DFT results

[vdW-DF3-opt2] Ca2Ga2SrZn2 (space group R-3m), neutral zinc monovacancy, 28 atoms per supercell, pure elements as reference (remark: doubtful: it includes the strain energy of another functional's geometry): E_f = 1.19 eV